First-principles data

r2SCAN ΔSCF run on glassy InGaZnO4, Zn atom (neighbours O at 2.00, 2.09, 2.09 and 2.17 Å; H at 1.71 Å; nearest metal In at 3.01 Å; 1.71 Å from the defect) at an O vacancy holding two H (charge 0; as two H on metals; the missing O was bonded to 2 Ga and 1 Zn; nearest metals Ga at 1.9 Å, Zn at 2.1 Å, Ga at 2.5 Å, Ga at 3.1 Å and Zn at 3.4 Å) (remark: not checked against measurements; a learned potential made the glass) finished: Zn 2p BE shift vs. mean Zn BE of the defect-free film = -0.04 eV